{"formula": "InPO4·H2O", "sg": "P-1", "xc": "HSE06", "theoretical bandgap energy [eV]": 5.56}
{"formula": "GaPd7", "sg": "Fm-3m", "case": "(110) slab", "xc": "r2SCAN", "specific surface energy [J/m^2]": 1.69}